Calculated properties

Q: What does ωB97M-V//ωB97X-D3(BJ) give for the gas-phase ligand exchange Ti(CH3)2Cp2 + Zn(C2H5)2 → Ti(C2H5)(CH3)Cp2 + Zn(C2H5)(CH3) (remark: not checked against measurements)?
A: The reaction enthalpy at 298 K is -8.4 kJ/mol, the Gibbs energy of reaction at 100 °C and 1 bar is -8.7 kJ/mol, the Gibbs energy of reaction at 200 °C and 1 bar is -9.0 kJ/mol, the Gibbs energy of reaction at 300 °C and 1 bar is -9.3 kJ/mol and the Gibbs energy of reaction at 400 °C and 1 bar is -9.6 kJ/mol.

Task: estimate the PW6B95-D3(BJ)//ωB97X-D3(BJ) result for the gas-phase protolysis Pt(CH3)2(cod) + (CH3)3CNH2 → Pt((CH3)3CNH)(CH3)(cod) + CH4 (cod: 1,5-cyclooctadiene) (remark: the same calculation in ωB97M-V missed its lab check on transition metals' reaction enthalpies).
Answer: reaction enthalpy at 298 K -6.7 kJ/mol

Q: What does ωB97M-V//PBE0-D3(BJ) give for the gas-phase reaction CH3C(CH3)NCHCH2 → CH3C(CH2)NCHCH2 + H (remark: not checked against measurements)?
A: The reaction enthalpy at 298 K is 358.9 kJ/mol.

Task: estimate the PBE0-D3(BJ)//ωB97X-D3(BJ) result for the gas-phase silylation Hf(N(CH3)2)3Cp + SiH4 → Hf(N(CH3)2)2(SiH3)Cp + HN(CH3)2 (remark: not checked against measurements).
Answer: reaction enthalpy at 298 K 60.5 kJ/mol

Q: What does ωB97M-V//ωB97X-D3(BJ) give for the gas-phase protolysis W(CH3O)2Br3 + CH3OH → W(CH3O)3Br2 + HBr (remark: this method missed its lab check on transition metals' reaction enthalpies; strong spin-orbit coupling is left out)?
A: The reaction enthalpy at 298 K is 9.9 kJ/mol, the Gibbs energy of reaction at 100 °C and 1 bar is 16.3 kJ/mol, the Gibbs energy of reaction at 200 °C and 1 bar is 18.0 kJ/mol, the Gibbs energy of reaction at 300 °C and 1 bar is 19.5 kJ/mol and the Gibbs energy of reaction at 400 °C and 1 bar is 21.0 kJ/mol.

Q: What does PW6B95-D3(BJ)//ωB97X-D3(BJ) give for the gas-phase reaction WOF4 + PH3 → WO(PH2)F3 + HF (remark: the same calculation in ωB97M-V missed its lab check on transition metals' reaction enthalpies)?
A: The reaction enthalpy at 298 K is 99.5 kJ/mol.

Task: estimate the PBE0-D3(BJ)//ωB97X-D3(BJ) result for the gas-phase reaction Hf(CH3O)(MeCp)2(CH3) + cyclo[OSiH2OSiH2OSiH2] → Hf(OSiH2OSiH2OSiH2(cyclo[C(CH3)CHCHCHCH]))(CH3O)(MeCp)(CH3) (second reactant: a molecular model of a siloxane ring of three Si; surface modeled: silica) (remark: not checked against measurements).
Answer: reaction enthalpy at 298 K 32.3 kJ/mol

Q: What does ωB97M-V//ωB97X-D3(BJ) give for the reaction WBr5(g) + SiHCl3(g) → W(SiCl3)Br4(g) + HBr(g) (remark: not checked against measurements; strong spin-orbit coupling is left out)?
A: The reaction enthalpy at 298 K is 69.6 kJ/mol, the Gibbs energy of reaction at 100 °C and 1 bar is 78.2 kJ/mol, the Gibbs energy of reaction at 200 °C and 1 bar is 81.3 kJ/mol, the Gibbs energy of reaction at 300 °C and 1 bar is 84.5 kJ/mol and the Gibbs energy of reaction at 400 °C and 1 bar is 87.6 kJ/mol.